Computed values

crystal, space group, system, theory, remark, result
Ce2Se2BrCl, P-4m2, "+2% uniaxial strain along [001], other dimensions held", PET-OMat-S (machine-learned potential), -, "E_strain 3.625 meV per atom; uniaxial stress (+ tensile, − compressive) 2.160 GPa"
Ba2SrTi3O9, Cm, +4.5% shear strain between [001] and [100], DFT (PBEsol), -, E_strain 7.300 meV per atom; stress in shear 4.566 GPa
Ga5N2PAs2, R3m, -2.4% biaxial strain in the (0001) plane, PET-OMat-S (machine-learned potential), -, E_strain 10.80 meV per atom; average in-plane stress (tensile positive) -4.102 GPa
ScLu3Ge4, "Cm, monoclinic", -1% biaxial strain in the (010) plane, MACE-MPA-0 (machine-learned potential), -, E_strain 2.213 meV per atom; average in-plane stress (tensile positive) -1.718 GPa
Au3In, Pmmn, +1.5% biaxial strain in the (001) plane, SOGGA, doubtful, E_strain 3.420 meV per atom
Pb, Im-3m, -0.5% uniaxial strain along [001], MEAM (force field), -, "E_strain 0.043 meV per atom; uniaxial stress (+ tensile, − compressive) -0.100 GPa"
pyrochlore In2Si2O7, -, +1% biaxial strain in the (001) plane, GAM, -, E_strain 2.296 meV per atom; average in-plane stress (tensile positive) 4.239 GPa
TaCsAs2O8, "C2/m, monoclinic", -1% biaxial strain in the (010) plane, DFT (PBEsol), -, E_strain 0.734 meV per atom; average in-plane stress (tensile positive) -0.386 GPa
Sc2Ti2Ni7Pd5, I-42m, +1.5% biaxial strain in the (001) plane, MACE-MPA-0 (machine-learned potential), -, E_strain 4.392 meV per atom; average in-plane stress (tensile positive) 3.326 GPa
Ni3CoSi4, "Pmc2_1, orthorhombic", -4.5% biaxial strain in the (001) plane, GFN1-xTB (tight binding), doubtful: it relaxed to a cell whose proportions differ from the given one's by over 8%, E_strain 25.63 meV per atom; average in-plane stress (tensile positive) -6.908 GPa
Hg2Cd3S3Te2, "I-4m2, tetragonal", -1.2% uniaxial strain along [001], SOGGA11, -, "E_strain 0.525 meV per atom; uniaxial stress (+ tensile, − compressive) -0.327 GPa"
In5N2As2Sb, "R3m, rhombohedral", +2% uniaxial strain along [0001], DFT (PBEsol), -, "E_strain 2.926 meV per atom; uniaxial stress (+ tensile, − compressive) 2.068 GPa"
Ga2AlMn3Sc6C3, "C2/m, monoclinic", -2.4% uniaxial strain along [100], MACE-MPA-0 (machine-learned potential), -, "E_strain 3.865 meV per atom; uniaxial stress (+ tensile, − compressive) -3.380 GPa"
Pd4SrBa3Te4, "C2, monoclinic", +0.75% biaxial strain in the (010) plane, MACE-MPA-0 (machine-learned potential), -, E_strain 0.780 meV per atom; average in-plane stress (tensile positive) 0.543 GPa
Sr4Ba2N3H3, "C2/m, monoclinic", +1.5% biaxial strain in the (010) plane, r²SCAN+rVV10, -, E_strain 2.282 meV per atom; average in-plane stress (tensile positive) 1.179 GPa
C11b NbSi2, "I4/mmm, tetragonal", +2.25% shear strain between [100] and [001], CHGNet 0.3.0 (machine-learned potential), -, E_strain -3.019 meV per atom; stress in shear -0.842 GPa
Ta3NaK2O9, "P-3m1, trigonal", -2.4% biaxial strain in the (0001) plane, DFT (PBEsol), -, E_strain 16.77 meV per atom; average in-plane stress (tensile positive) -8.706 GPa
BaGe3Te4, Pm, +0.75% biaxial strain in the (100) plane, PET-OMat-S (machine-learned potential), -, E_strain 0.550 meV per atom; average in-plane stress (tensile positive) 0.370 GPa
Pb3Cd3LaCe, "P-4m2, tetragonal", -1.2% biaxial strain in the (100) plane, SevenNet-0 (machine-learned potential), -, E_strain 1.328 meV per atom; average in-plane stress (tensile positive) -0.640 GPa
V2TiSrO8, "P-3m1, trigonal", +2.4% biaxial strain in the (11-20) plane, DFT (r2SCAN), -, E_strain 6.143 meV per atom; average in-plane stress (tensile positive) 2.951 GPa
ZnNi2IrSc4, "R-3m, rhombohedral", -0.5% uniaxial strain along [1-100], MACE-MPA-0 (machine-learned potential), -, "E_strain 0.164 meV per atom; uniaxial stress (+ tensile, − compressive) -0.626 GPa"
Ga2Ni4YLa, "P-6m2, hexagonal", +3.6% biaxial strain in the (0001) plane, SevenNet-0 (machine-learned potential), -, E_strain 17.41 meV per atom; average in-plane stress (tensile positive) 4.344 GPa
IrBaF6, "R-3m, rhombohedral", +1.5% uniaxial strain along [11-20], DFT (r2SCAN), doubtful, E_strain 0.397 meV per atom
VCsN2, "Fd-3m, cubic", +1% uniaxial strain along [110], PET-OMat-S+D3(BJ) (machine-learned potential), -, "E_strain 0.688 meV per atom; uniaxial stress (+ tensile, − compressive) 1.205 GPa"